Crystal, Space group, Method, Hill shear modulus [GPa], Modulus of elasticity (Hill average) [GPa], ν (Hill average), Longitudinal wave velocity of the polycrystalline aggregate [km/s], v_t (polycrystal) [km/s], Θ_D (elastic) [K]
BaAgBiSe3, P21/m, PET-MAD-S 1.6 (machine-learned potential), 19.46, 49.87, 0.282, 3.131, 1.726, 185.8